Calculated properties

1. Ni2AuIn in P4/mmm, on the lattice of Pd2AuIn: optPBE-vdW computed VBM–CBM gap 0.0 eV